First-principles data

Pd2Pt2Co [#107] by HSE06 => volume 14.6 Å³ per atom